Calculated properties

Experimentally, SnO (P4/nmm) has an electron affinity of 3.8 eV (printed film about 4 nm thick, UPS). When a 2D sheet of α-tin(II) oxide (1L) is calculated with PBE+D3(BJ), the electron affinity is 2.4 eV.